Crystal, Space group, Method, Formation enthalpy [eV/atom]
KMgB4, P6/mmm, r²SCAN, 0.12